Within ωB97M-V//r2SCAN+rVV10, the reaction Hf(CH3COO)2* + Cl* + CH3COOH(g) → Hf(CH3COO)3* + HCl(g) at a top Hf atom (originally bonded to 4 O and 3 Cl) on chlorinated (-111) facet of m-HfO2 carrying 9.2 Cl per square nanometre (periodic surface cell, 1.31 nm² in area) (remark: not checked against measurements; includes the strain of a crowded layer; may include a rearrangement of the surface) is found to have a reaction energy of the ligand's uptake of -0.83 eV.